Simulation summary

According to MACE-MPA-0 (machine-learned potential), VHfO₄ [R3̄m] (remark: without LO-TO splitting) has a highest optical phonon frequency at Γ of 559 1/cm.
At the MACE-MPA-0 (machine-learned potential) level, AlGa₂Y₂N₅ [R3̄m] (remark: without LO-TO splitting) shows a highest optical phonon frequency at Γ of 618 1/cm.